zincblende indium(III) phosphide, interstitial hydrogen atom next to a nitrogen-on-phosphorus substitution (H_i–N_P), charge +1, C3v symmetry, local vibrational mode: the 3rd highest of 4, 2-fold degenerate; RPBE at r2SCAN's lattice; harmonic wavenumber (64-site cell, one k-point) 416 cm-1